Calculated properties

G0W0@ωB97X-D3(BJ)//ωB97X-D3(BJ) gives gaseous PbOF (name: fluorooxolead) (remark: not checked against measurements) an EB of occupied level 7 (numbered from the HOMO, degenerate levels grouped) of 13.3 eV, an EB of occupied level 8 (numbered from the HOMO, degenerate levels grouped) of 13.9 eV, an EB of occupied level 9 (numbered from the HOMO, degenerate levels grouped) of 17.0 eV, an EB of occupied level 10 (numbered from the HOMO, degenerate levels grouped) of 26.9 eV, an EB of occupied level 11 (numbered from the HOMO, degenerate levels grouped) of 29.2 eV and an EB of occupied level 12 (numbered from the HOMO, degenerate levels grouped) of 34.1 eV. G0W0@ωB97X-D3(BJ)//ωB97X-D3(BJ) predicts that gaseous GeHEt3 (name: triethylgermane) has an EB of occupied level 7 (numbered from the HOMO, degenerate levels grouped) of 13.9 eV, an EB of occupied level 8 (numbered from the HOMO, degenerate levels grouped) of 14.5 eV, an EB of occupied level 9 (numbered from the HOMO, degenerate levels grouped) of 15.0 eV, an EB of occupied level 10 (numbered from the HOMO, degenerate levels grouped) of 15.5 eV, an EB of occupied level 11 (numbered from the HOMO, degenerate levels grouped) of 16.6 eV and an EB of occupied level 12 (numbered from the HOMO, degenerate levels grouped) of 20.0 eV. G0W0@ωB97X-D3(BJ)//ωB97X-D3(BJ) predicts that gaseous MoCl2(OEt) (name: dichloro(ethoxo)molybdenum) (remark: not checked against measurements) has an EB of occupied level 7 (numbered from the HOMO, degenerate levels grouped) of 12.2 eV, an EB of occupied level 8 (numbered from the HOMO, degenerate levels grouped) of 12.2 eV, an EB of occupied level 9 (numbered from the HOMO, degenerate levels grouped) of 12.6 eV, an EB of occupied level 10 (numbered from the HOMO, degenerate levels grouped) of 12.6 eV, an EB of occupied level 11 (numbered from the HOMO, degenerate levels grouped) of 13.0 eV and an EB of occupied level 12 (numbered from the HOMO, degenerate levels grouped) of 13.1 eV. G0W0@ωB97X-D3(BJ)//ωB97X-D3(BJ) predicts that gaseous SbHF (name: fluorohydridoantimony) (remark: not checked against measurements) has an EB of occupied level 7 (numbered from the HOMO, degenerate levels grouped) of 14.8 eV, an EB of occupied level 8 (numbered from the HOMO, degenerate levels grouped) of 18.3 eV, an EB of occupied level 9 (numbered from the HOMO, degenerate levels grouped) of 19.0 eV and an EB of occupied level 10 (numbered from the HOMO, degenerate levels grouped) of 35.4 eV. G0W0@ωB97X-D3(BJ)//ωB97X-D3(BJ) predicts that gaseous CrO2H(NMe2) (name: (dimethylamido)hydridodioxochromium) (remark: not checked against measurements) has an EB of occupied level 7 (numbered from the HOMO, degenerate levels grouped) of 13.3 eV, an EB of occupied level 8 (numbered from the HOMO, degenerate levels grouped) of 13.6 eV, an EB of occupied level 9 (numbered from the HOMO, degenerate levels grouped) of 14.3 eV, an EB of occupied level 10 (numbered from the HOMO, degenerate levels grouped) of 14.3 eV, an EB of occupied level 11 (numbered from the HOMO, degenerate levels grouped) of 14.9 eV and an EB of occupied level 12 (numbered from the HOMO, degenerate levels grouped) of 16.4 eV. G0W0@ωB97X-D3(BJ)//ωB97X-D3(BJ) predicts that gaseous IrMe (name: methyliridium) (remark: not checked against measurements) has an EB of occupied level 7 (numbered from the HOMO, degenerate levels grouped) of 12.1 eV, an EB of occupied level 8 (numbered from the HOMO, degenerate levels grouped) of 14.4 eV and an EB of occupied level 9 (numbered from the HOMO, degenerate levels grouped) of 22.1 eV. G0W0@ωB97X-D3(BJ)//ωB97X-D3(BJ) predicts that gaseous CHF2CF2CH2F (name: 1,1,2,2,3-pentafluoropropane) has an EB of occupied level 7 (numbered from the HOMO, degenerate levels grouped) of 17.0 eV, an EB of occupied level 8 (numbered from the HOMO, degenerate levels grouped) of 18.0 eV, an EB of occupied level 9 (numbered from the HOMO, degenerate levels grouped) of 18.1 eV and an EB of occupied level 10 (numbered from the HOMO, degenerate levels grouped) of 19.1 eV. G0W0@ωB97X-D3(BJ)//ωB97X-D3(BJ) gives gaseous FeMe (name: methyliron) (remark: not checked against measurements) an EB of occupied level 7 (numbered from the HOMO, degenerate levels grouped) of 11.1 eV, an EB of occupied level 8 (numbered from the HOMO, degenerate levels grouped) of 13.5 eV, an EB of occupied level 9 (numbered from the HOMO, degenerate levels grouped) of 13.6 eV and an EB of occupied level 10 (numbered from the HOMO, degenerate levels grouped) of 21.3 eV.